DFT results

Tb5Au2Sb in I4/mcm | r2SCAN meta-GGA | Bader partial charge averaged over Tb sites 1.31 e | Bader partial charge averaged over Au sites -2.22 e | Bader partial charge averaged over Sb sites -2.02 e
SrPdPt2O6 in Cmmm | r2SCAN meta-GGA | stiffness coefficient c11 366 GPa | stiffness coefficient c12 174 GPa | stiffness coefficient c13 100 GPa | stiffness coefficient c22 303 GPa | stiffness coefficient c23 129 GPa | stiffness coefficient c33 291 GPa
LaNi3ZnAl in P2/m | r2SCAN meta-GGA | nearest-neighbour bond length d(Ni–Al) 2.49 Å | d_NN(Ni–Ni) 2.49 Å | nearest-neighbour bond length d(Ni–Zn) 2.56 Å | nearest-neighbour bond length d(La–Ni) 2.97 Å
Y2Co2Ag in P4/mbm | r2SCAN meta-GGA | magnetic polarization J 0.22 T | electron spin polarisation at ε_F -25 %